1. β-SiC, O_i, charge state q = 0: r²SCAN + T-matrix and Boltzmann transport (remark: this method missed its lab check; rough, as an atom is too loosely held to be harmonic) concentration of defects at which the phonon thermal conductivity at 300 K falls by 10% 7.1e+18 per cm³, concentration of defects at which the phonon thermal conductivity at 300 K falls by 50% 1.1e+20 per cm³
2. cubic diamond (C), Fe_i, defect charge -2, carrier-phonon scattering not included: r²SCAN + T-matrix and Boltzmann transport (remark: this method missed its lab check on dopants that give free carriers) concentration of defects at which the phonon thermal conductivity at 300 K falls by 10% 8.2e+17 per cm³, concentration of defects at which the phonon thermal conductivity at 300 K falls by 50% 1.1e+19 per cm³
3. wurtzite GaN [P63mc, hexagonal], H_i, q = +1, without phonon-carrier scattering, orientational average: HSE06 (partly with r²SCAN force constants) + T-matrix and Boltzmann transport (remark: the same calculation in r2SCAN missed its lab check on dopants that give free carriers; the defect's scattering is probably a little low; rough, as an atom is too loosely held to be harmonic) concentration of defects at which the phonon thermal conductivity at 300 K falls by 10% 2.9e+18 per cm³, concentration of defects at which the phonon thermal conductivity at 300 K falls by 50% 6e+19 per cm³
4. wurtzite AlN [P63mc, hexagonal], As_Al, q = +2, without phonon-carrier scattering, orientational average: PBEsol (partly with r²SCAN force constants) + T-matrix and Boltzmann transport (remark: the same calculation in r2SCAN missed its lab check on dopants that give free carriers; the defect's scattering is probably a little low) concentration of defects at which the phonon thermal conductivity at 300 K falls by 10% 8.6e+18 per cm³, concentration of defects at which the phonon thermal conductivity at 300 K falls by 50% 1.1e+20 per cm³